crystal, system, theory, remark, mean length of the stretching bonds [Å]
Si(001)-2×1 surface without adsorbates, "band of the symmetric Si-H stretch of SiH3 bonded to Ge (one mode per cell) at the reacting site after the step SiH4(g) → SiH3* + H* (at neighbouring atoms of two dimers in one row (bare Ge and bare Ge)), cell covering 2.4 square nanometres", DFT (PBEsol), the product may have lower forms, 1.498
alpha-cristobalite SiO2 (101) surface carrying 4.9 × 10¹⁴ single silanols/cm², "band of the antisymmetric Si-C stretch of CH3 bonded to Si (mixed with the skeletal bend at Si bonded to two C, Cl and O; rock of CH3 bonded to Si; one mode per cell) at the reacting site after the step O-H* + SiMe3Cl → O-SiMe2Cl* + CH4, cell covering 1.6 square nanometres", rev-vdW-DF2, the product may have lower forms, 1.852
β-Si3N4(0001) surface terminated with 6.0 NH2 and 6.0 NH per nm², "band of the N-H stretch of weakly hydrogen-bonded NH bonded to two Si (2 modes per cell) at the reacting site before the step N-H* + MoF6 → N-MoF5* + HF, cell covering 1.5 square nanometres", DFT (PBEsol), -, 1.040